Calculated properties

## amorphous Si2N2O surface bearing 1.7 NH2, 3.4 OH and 3.4 NH nm⁻², O atom (in O2; bonded to O; accepting an H bond from N) of reacted O3 (split into O2 (on Si) and H2NO (with NH2 from the slab, with no bond to the surface)), 0.85 nm⁻² coverage
PBEsol ΔSCF on r2SCAN+rVV10 geometries results
remark: its lab check passed, but had no case like this; one small patch, and a learned potential made the glass; the surface is metastable, as it has a lower form; other products may be lower; less sure, as electrons probably drifted into a level that the hole pulls down
binding energy Eb of the oxygen 1s level with respect to the vacuum level of the surface without adsorbates (calibrated to one measured line): 537.15 eV
ΔBE(O 1s) vs. the substrate peak: 0.81 eV

## fluorinated wurtzite ZnO(10-10), with 11.9 F per nm², O atom (bonded to H and C, and to Zn of the surface; donating an H bond to O) of intact adsorbed MeOH, coverage 0.75 per nm²
PBEsol ΔSCF on r2SCAN+rVV10 geometries results
remark: its lab check passed, but had no case like this; the surface is metastable, as it has a lower form
binding energy Eb of the oxygen 1s level with respect to the vacuum level of the surface without adsorbates (calibrated to one measured line): 538.96 eV
ΔBE(O 1s) vs. the substrate peak: 1.77 eV

## silanol-terminated SiO2 (α-cristobalite, (101) face) with 4.9 single ≡Si–OH sites per nm², O atom (in C12H21O5Ti; bonded to C and Ti; accepting an H bond from O; one of 2 alike) of the adsorbed product of the step O-Ti(C5Me5)(OMe)2* + O3 → O-Ti(OMe)2(C5Me5O3)* (earlier: Ti(C5Me5)(OMe)3 binds at O-H and loses OMe as MeOH), 0.61 nm⁻² coverage
PBEsol ΔSCF on r2SCAN+rVV10 geometries results
remark: its lab check passed, but had no case like this; the product may have lower forms
binding energy Eb of the oxygen 1s level with respect to the vacuum level of the surface without adsorbates (calibrated to one measured line): 537.26 eV
ΔBE(O 1s) vs. the substrate peak: -0.68 eV

## amorphous InGaZnO4 with 6.9 OH groups/nm², surface O atom (bonded to Ga, and to Hf of the adsorbate; 0.5 Å below the adsorbate-free surface's top heavy atom) beside the adsorbed product of the step O-Hf(NMe2)3* + H2O → O-Hf(NMe2)2(OH)* + HNMe2 (earlier: Hf(NMe2)4 binds at O-H and loses NMe2 as HNMe2), 0.86 nm⁻² coverage
HSE06 ΔSCF on r2SCAN+rVV10 geometries results
remark: its lab check passed, but had no case like this; one small patch, and a learned potential made the glass; the surface is metastable, as it has a lower form; the product may have lower forms
binding energy Eb of the oxygen 1s level with respect to the vacuum level of the surface without adsorbates (calibrated to one measured line): 535.09 eV
ΔBE(O 1s) vs. the substrate peak: 0.56 eV

## Si0.5Ge0.5(100) with Si–OH and Ge–H on every dimer, alternating sides along the dimer row, surface O atom (bonded to H and Si, and to B of the adsorbate; level with the adsorbate-free surface's top heavy atom) beside intact adsorbed BCl3, 0.82 nm⁻² coverage
PBEsol ΔSCF on r2SCAN+rVV10 geometries results
remark: its lab check passed, but had no case like this; one random arrangement of the alloy
binding energy Eb of the oxygen 1s level with respect to the vacuum level of the surface without adsorbates (calibrated to one measured line): 538.61 eV

## orthorhombic-phase Hf0.5Zr0.5O2 with TiN(111) top and bottom electrodes, added O atom (bonded to 3 Ti at 2.20 to 2.27 Å and 2 Zr at 2.23 to 2.34 Å; 1.4 Å outside the electrode's outer plane that the polarization points towards) at interstitial O (1.4 Å outside the electrode's outer plane that the polarization points towards) in a stack
LAK ΔSCF on r2SCAN geometries results
remark: atoms' shifts narrowly missed their lab check; one small model of the interface; the stack's own moments are left out; the oxide's binding energies are probably too high
O 1s BE (vs. EF, calibrated to one measured line): 531.32 eV

## Ge(100)-(2×1):H,OH with one of each on every dimer and all OH along the same edge of the row, surface O atom (bonded to Ge, and to Al of the adsorbate; level with the adsorbate-free surface's top heavy atom) beside the adsorbed product of the step O-H* + AlMe2(OiPr) → O-AlMe(OiPr)* + CH4, 0.78 nm⁻² coverage
PBEsol ΔSCF on r2SCAN+rVV10 geometries results
remark: its lab check passed, but had no case like this; the product may have lower forms
binding energy Eb of the oxygen 1s level with respect to the vacuum level of the surface without adsorbates (calibrated to one measured line): 534.53 eV

## bare (111)-oriented aluminum surface, O atom (in C6O5W; bonded to C; one of 5 alike) of reacted W(CO)6 (split into C6O5W (on Al) and O (on Al)), 0.91 nm⁻² coverage
PBEsol ΔSCF on r2SCAN+rVV10 geometries results
remark: its lab check passed, but had no case like this; other products may be lower
O 1s binding energy (referenced to the Fermi level, calibrated to one measured line): 532.75 eV

## monoclinic HfO2(010) sandwiched between TiN(001) electrodes with an excess of 3.7 O atoms/nm², O atom (bonded to 1 Si at 1.69 Å and 3 Hf at 2.22 to 2.46 Å; bonded to the added Si; 4.3 Å into the monoclinic HfO2(010) from the electrode's outer plane) at Si on Hf's site (3.6 Å into the monoclinic HfO2(010) from the electrode's outer plane) in a stack
r2SCAN ΔSCF results
remark: atoms' shifts narrowly missed their lab check; one small model of the interface; includes a wider rearrangement of the stack; the oxide's binding energies are probably too high
O 1s BE (vs. EF, calibrated to one measured line): 532.14 eV

## amorphous SiO2 between W(110) electrodes with 1.8 more O per nm², added O atom (bonded to 6 W at 1.96 to 2.68 Å; 3.6 Å into the electrode from the electrode's outer plane) at interstitial O (3.6 Å into the electrode from the electrode's outer plane) in a stack
r2SCAN ΔSCF results
remark: atoms' shifts narrowly missed their lab check; one small model of the interface; the stack has a lower, rebuilt form
O 1s BE (vs. EF, calibrated to one measured line): 532.06 eV

## surface-hydroxylated m-HfO2(-111) (2.3 OH_t and 2.3 OH_br per nm²), surface O atom (bonded to H and Hf, and to Si of the adsorbate; 0.3 Å above the adsorbate-free surface's top heavy atom) beside intact adsorbed SiMeCl3, 0.76 nm⁻² coverage
HSE06 ΔSCF on r2SCAN+rVV10 geometries results
remark: its lab check passed, but had no case like this; at best metastable, as a reacted form is lower
binding energy Eb of the oxygen 1s level with respect to the vacuum level of the surface without adsorbates (calibrated to one measured line): 538.21 eV
ΔBE(O 1s) vs. the substrate peak: 3.01 eV

## hydroxylated m-ZrO2(-111) slab with 4.5 bridge-bonded OH per nm² of surface, surface O atom (bonded to H and Zr, and to Si of the adsorbate; 0.4 Å above the adsorbate-free surface's top heavy atom) beside intact adsorbed SiHCl3, 0.75 nm⁻² coverage
HSE06 ΔSCF on r2SCAN+rVV10 geometries results
remark: its lab check passed, but had no case like this; at best metastable, as a reacted form is lower; a bond of the surface opens
binding energy Eb of the oxygen 1s level with respect to the vacuum level of the surface without adsorbates (calibrated to one measured line): 537.07 eV
ΔBE(O 1s) vs. the substrate peak: 2.44 eV

## bare non-crystalline Al2O3, surface O atom (bonded to 2 Al, and to B of the adsorbate; 0.3 Å below the adsorbate-free surface's top heavy atom) beside intact adsorbed BCl3, 0.90 nm⁻² coverage
r2SCAN ΔSCF on r2SCAN+rVV10 geometries results
remark: its lab check passed, but had no case like this; one small patch, and a learned potential made the glass; at best metastable, as a reacted form is lower; a bond of the surface opens
binding energy Eb of the oxygen 1s level with respect to the vacuum level of the surface without adsorbates (calibrated to one measured line): 538.12 eV
ΔBE(O 1s) vs. the substrate peak: 1.25 eV
ΔBE_initial(O 1s) vs. substrate peak: 1.12 eV
core-hole screening contribution to the O 1s BE shift relative to the substrate signal: 0.13 eV

## hydroxylated β-Ga2O3(010) surface with 5.8 terminal and 5.8 bridging OH groups per nm², surface O atom (bonded to 2 Ga, and to Ti of the adsorbate; 1.8 Å below the adsorbate-free surface's top heavy atom) beside the adsorbed product of the step O-H* + Ti(OiPr)4 → O-Ti(OiPr)3* + iPrOH, 0.73 nm⁻² coverage
r2SCAN ΔSCF on r2SCAN+rVV10 geometries results
remark: its lab check passed, but had no case like this; the product may have lower forms
binding energy Eb of the oxygen 1s level with respect to the vacuum level of the surface without adsorbates (calibrated to one measured line): 535.64 eV
ΔBE(O 1s) vs. the substrate peak: -0.10 eV
ΔBE_initial(O 1s) vs. substrate peak: 0.03 eV
core-hole screening contribution to the O 1s BE shift relative to the substrate signal: -0.13 eV

## AlN(0001), with OH on three in four of the top Al atoms and H2O on the rest, surface O atom (bonded to Al, and to Si of the adsorbate; level with the adsorbate-free surface's top heavy atom) beside reacted SiH2Cl2 (split into ClH2Si (on O) and Cl (with no bond to the surface)), coverage 1.00 per nm²
r2SCAN ΔSCF on r2SCAN+rVV10 geometries results
remark: its lab check passed, but had no case like this; the slab has an unscreened polarization field; the surface is metastable, as it has a lower form; the slab's own field lowers the top's lines by roughly 0.55 eV against the substrate's; other products may be lower
binding energy Eb of the oxygen 1s level with respect to the vacuum level of the surface without adsorbates (calibrated to one measured line): 535.69 eV

## clean C54-TiSi2(001) slab, O atom (bonded to S, and to Ti of the surface) of intact adsorbed SO2, 0.64 nm⁻² coverage
PBEsol ΔSCF on r2SCAN+rVV10 geometries results
remark: its lab check passed, but had no case like this; the thin slab distorts; the surface is metastable, as it has a lower form; at best metastable, as a reacted form is lower
O 1s binding energy (referenced to the Fermi level, calibrated to one measured line): 531.64 eV

## OH-terminated bixbyite Y2O3(111) with a bridging OH density of 3.1 nm⁻², surface O atom (bonded to 3 Y, and to Ti of the adsorbate; 1.0 Å below the adsorbate-free surface's top heavy atom) beside the adsorbed product of the step O-H* + TiCl4 → O-TiCl3* + HCl, 0.52 nm⁻² coverage
HSE06 ΔSCF on r2SCAN+rVV10 geometries results
remark: its lab check passed, but had no case like this; the product may have lower forms
binding energy Eb of the oxygen 1s level with respect to the vacuum level of the surface without adsorbates (calibrated to one measured line): 533.90 eV
ΔBE(O 1s) vs. the substrate peak: 1.09 eV

## clean In2O3(111) (bixbyite, space group Ia-3), O atom (in HO2; bonded to H and O, and to In of the surface) of reacted H2O2 (split into HO2 (on In) and H (on O)), 0.56 nm⁻² coverage
PBEsol ΔSCF on r2SCAN+rVV10 geometries results
remark: other products may be lower; less sure, as electrons probably drifted into a level that the hole pulls down
binding energy Eb of the oxygen 1s level with respect to the vacuum level of the surface without adsorbates (calibrated to one measured line): 539.19 eV
ΔBE(O 1s) vs. the substrate peak: 4.08 eV

## hydroxylated hexagonal La2O3(0001) surface at a coverage of 10.0 OH nm⁻², surface O atom (bonded to 3 La, and to Al of the adsorbate; 0.4 Å below the adsorbate-free surface's top heavy atom) beside the adsorbed product of the step O-H* + O-AlMe2* → (O)2AlMe* + CH4 (earlier: AlMe3 monomer binds at O-H and loses Me as CH4), 0.83 nm⁻² coverage
PBEsol ΔSCF on r2SCAN+rVV10 geometries results
remark: its lab check passed, but had no case like this; one of several forms of this termination; the surface is metastable, as it has a lower form; the product may have lower forms; a little less sure, as it converged slowly
binding energy Eb of the oxygen 1s level with respect to the vacuum level of the surface without adsorbates (calibrated to one measured line): 532.83 eV

## (2×2)-O/Ru(0001) (0.25 ML, hcp hollow), surface O atom (bonded to 3 Ru, and to Ru of the adsorbate; 0.1 Å above the adsorbate-free surface's top heavy atom) beside intact adsorbed (benzene)(1,3-cyclohexadiene)ruthenium, 0.99 nm⁻² coverage
RPBE ΔSCF on r2SCAN+rVV10 geometries results
remark: its lab check passed, but had no case like this; partly dissociated, with a bond stretched by over 18%; at best metastable, as a reacted form is lower
O 1s binding energy (referenced to the Fermi level, calibrated to one measured line): 530.40 eV

## OH/H-terminated GaAs(110) (one OH on each top-layer Ga, one H on each top-layer As), surface O atom (bonded to Ga, and to In of the adsorbate; level with the adsorbate-free surface's top heavy atom) beside the adsorbed product of the step O-H* + InMe3 → O-InMe2* + CH4, 0.74 nm⁻² coverage
r2SCAN ΔSCF on r2SCAN+rVV10 geometries results
remark: its lab check passed, but had no case like this; the surface is metastable, as it has a lower form; the product may have lower forms
binding energy Eb of the oxygen 1s level with respect to the vacuum level of the surface without adsorbates (calibrated to one measured line): 533.53 eV

## bare GaN(10-10), O atom (bonded to H and C, and to Ga of the surface; donating an H bond to N) of intact adsorbed iPrOH, coverage 1.01 per nm²
PBEsol ΔSCF on r2SCAN+rVV10 geometries results
remark: its lab check passed, but had no case like this; at best metastable, as a reacted form is lower
binding energy Eb of the oxygen 1s level with respect to the vacuum level of the surface without adsorbates (calibrated to one measured line): 537.56 eV

## pristine (0001) facet of β-phase Si3N4, O atom (in C5MoO5; bonded to C, and to Si of the surface; O-C 1.35 Å, O-surface Si 1.66 Å) of reacted Mo(CO)6 (split into C5MoO5 (on N and Si) and CO (on N and Si)), 0.67 nm⁻² coverage
HSE06 ΔSCF on r2SCAN+rVV10 geometries results
remark: its lab check passed, but had no case like this; the surface is metastable, as it has a lower form; other products may be lower
binding energy Eb of the oxygen 1s level with respect to the vacuum level of the surface without adsorbates (calibrated to one measured line): 538.20 eV

## bare (0001)-oriented cobalt surface, O atom (in CO; bonded to C; one of 2 alike) of the adsorbed product of the step Co(C5H5)(CO)* → Co(C5H5)* + CO* (earlier: CoCp(CO)2 dissociates at its bond to CO), 1.19 nm⁻² coverage
r2SCAN ΔSCF on r2SCAN+rVV10 geometries results
remark: its lab check passed, but had no case like this; the product may have lower forms
O 1s binding energy (referenced to the Fermi level, calibrated to one measured line): 532.02 eV